First-principles data

1. CrHf(BO3)2 (P-1): PBE volume per atom 10.6 Å^3/atom